Ca4Bi2O (space group I4/mmm), Se substituting for Bi, 1 in 10
functional: N12
remark: doubtful: it includes the strain energy of another functional's geometry
substitutional energy: -0.8 eV

rhombohedral MgLaPd4In2 (space group R-3m), Pb incorporated on the Mg sublattice, 1 in 4
functional: HSE06
substitutional energy: 1.5 eV

rhombohedral PtTe (space group R-3m), Na incorporated on the Pt sublattice, 1 in 14
functional: HSE06
remark: doubtful: it includes the strain energy of another functional's geometry
substitutional energy: 1.9 eV

cubic Hf2Ru6B (space group Fm-3m), Cl incorporated on the B sublattice, 1 in 4
functional: vdW-DF2
remark: doubtful
substitutional energy: 2.8 eV

cubic gallium(III) antimonide, C incorporated on the Ga sublattice, 1 in 16
functional: PBEsol
substitutional energy: 3.9 eV

cubic BaFeO3 (space group Pm-3m), Sn incorporated on the Fe sublattice, 1 in 8
functional: HSE06
remark: doubtful
substitutional energy: -1.2 eV

orthorhombic MnFeGe (space group Pmmn), Al incorporated on the Fe sublattice, 1 in 8
functional: PET-OMat-S (machine-learned potential)
substitutional energy: 0.2 eV

olivine-type cobalt(III) phosphate, Ir incorporated on the Co sublattice, 1 in 8
functional: r2SCAN
remark: not the ground state
substitutional energy: 1.6 eV

L21 HfNi2Al, Ti incorporated on the Hf sublattice, 1 in 8
functional: HSE06
substitutional energy: 0.1 eV

monoclinic Ba3In2Ge4 (space group C2/m), Ga incorporated on the Ge sublattice (next to 3 In), 1 in 12
functional: HSE06
substitutional energy: 0.4 eV

tetragonal Sr2Pd4Sn3As (space group P-4m2), Au incorporated on the Pd sublattice (site 3 of 3), 1 in 16
functional: PBEsol
substitutional energy: 0.4 eV

ScHf5C6 (space group C2/m), Nb substituting for Hf (site 1 of 3), 1 in 20
functional: r2SCAN
substitutional energy: 0.1 eV

hexagonal ZrPd2Sb (space group P63/mmc), Ge incorporated on the Sb sublattice, 1 in 8
functional: MACE-MPA-0 (machine-learned potential)
substitutional energy: 0.0 eV

rhombohedral Pt2BiSe3 (space group R-3m), Sn incorporated on the Bi sublattice, 1 in 4
functional: SevenNet-l3i5 (machine-learned potential)
remark: doubtful: it includes the strain energy of another functional's geometry
substitutional energy: -0.4 eV

hexagonal TiPtGa (space group P63/mmc), Ta incorporated on the Ti sublattice, 1 in 12
functional: PBEsol
substitutional energy: 0.9 eV

trigonal Ba3LaTa2O9 (space group P-3m1), Nb incorporated on the Ta sublattice, 1 in 6
functional: r2SCAN+rVV10
substitutional energy: 0.3 eV

AgCuZnGeTe4 (space group I-4), Au substituting for Ag, 1 in 4
functional: r2SCAN
substitutional energy: 0.2 eV

B2 iron monosilicide, Co incorporated on the Fe sublattice, 1 in 16
functional: PET-OMat-S (machine-learned potential)
substitutional energy: 0.2 eV

zincblende zinc polonide, Au incorporated on the Zn sublattice, 1 in 16
functional: PBEsol
substitutional energy: 0.9 eV

orthorhombic CsYZnTe3 (space group Cmcm), Bi incorporated on the Te sublattice (6-fold site), 1 in 18
functional: BEEF-vdW
remark: doubtful: it includes the strain energy of another functional's geometry
substitutional energy: 2.2 eV

monoclinic Ba3Zn2Sn2 (space group C2/m), Al incorporated on the Zn sublattice, 1 in 8
functional: r2SCAN+SOC
remark: doubtful: it includes the strain energy of another functional's geometry
substitutional energy: 0.1 eV

tetragonal MgY2Te4 (space group I41/amd), P incorporated on the Te sublattice, 1 in 16
functional: r2SCAN
substitutional energy: 1.9 eV

orthorhombic dicalcium stannate (space group Pbam), Nb incorporated on the Sn sublattice, 1 in 4
functional: r2SCAN
substitutional energy: -2.6 eV

Ba2RuInO6 (space group Fm-3m), Cl substituting for O, 1 in 18
functional: PBEsol
remark: not the ground state
substitutional energy: 2.1 eV

orthorhombic Cd2MnHgTe4 (space group Pmm2), Bi incorporated on the Mn sublattice, 1 in 4
functional: PBEsol
substitutional energy: 0.8 eV

monoclinic In3Ga3S2Te4 (space group Cm), Se incorporated on the S sublattice (site 1 of 2), 1 in 6
functional: r2SCAN+D3(BJ)
substitutional energy: 0.1 eV

tetragonal La3In4Ge (space group I4/mcm), Tl incorporated on the In sublattice, 1 in 16
functional: PBEsol
substitutional energy: 0.2 eV

Sc4RuCu2Ga (space group R-3m), Sn substituting for Ga, 1 in 4
functional: PBEsol
substitutional energy: 0.0 eV

L12 AuCu3 (space group Pm-3m), Si substituting for Cu, 1 in 24
functional: r2SCAN+rVV10
substitutional energy: 0.2 eV

gray tin (elemental tin), substitutional Te, 1 in 32
functional: PBEsol
substitutional energy: 0.9 eV

BiSeO3Cl (space group P212121), Sb substituting for Se, 1 in 4
functional: MACE-MPA-0+D3(BJ) (machine-learned potential)
substitutional energy: -0.6 eV

Ga7P2As4Sb (space group R3m), Pb substituting for Ga (site 3 of 7), 1 in 21
functional: rev-vdW-DF2
remark: doubtful: it includes the strain energy of another functional's geometry
substitutional energy: 1.8 eV